| formula | system | functional | remark | outward kinetic energy left to the H once it has escaped (estimated after a recoil of 1.239 eV) [eV] | outward kinetic energy left to the H once it has escaped (estimated after a recoil of 1.9 eV) [eV] |
|---|---|---|---|---|---|
| MoS₂ monolayer with 1.4 added H atoms/nm² | recoil ejection of H from the surface, primary knock-on atom H in the topmost position, 1 H–S bond to the slab, directed along the normal toward vacuum, 1.40 nm² cell, 0 K | r2SCAN molecular dynamics | not checked against measurements | 0.05 | 0.73 |